Crystal	Case	Method	Remark	Result
aluminum (110) (clean starting surface, added chlorine coverage 4.4 nm⁻²)	recoil ejection of Cl from the surface, Cl knocked outward at 0° to the surface normal, no atom higher, 1 Cl-Al bond to the substrate, 0.90 nm² supercell at 0 K	r2SCAN+rVV10 on r2SCAN geometries	the same calculation in r2SCAN missed its lab check on differences between elements' cohesive energies	energy required to fully detach neutral Cl without re-optimisation of any atomic positions 3.86 eV
a-HfO2 with OH at 6.7 per nm², then chlorine-substituted (Cl for OH, 3.3 per nm²)	recoil ejection of HfCl from the surface, Hf at z_top − 3.39 Å (z_top = highest atom), HfCl kicked as one unit along the outward normal with its shared ligands, bonded to the surface via 5 Hf-O, 1 Hf-Cl and 1 Cl-Hf, A = 1.19 nm², T = 0 K	r2SCAN	not checked against measurements; a learned potential made the glass	frozen-fragment dissociation energy for loss of neutral HfCl 20.99 eV
Si(100)-(2×1), with one H on each dimer atom, then modified (H replaced by I: 3.4 per nm²)	recoil ejection of I from the surface, kick along the outward normal to the I atom, which has 1 I-Si bond to the surface and is outermost, 1.18 nm² cell at 0 K	RPBE on r2SCAN geometries	the same calculation in r2SCAN missed its lab check on differences between elements' cohesive energies	energy required to fully detach neutral I without re-optimisation of any atomic positions 2.75 eV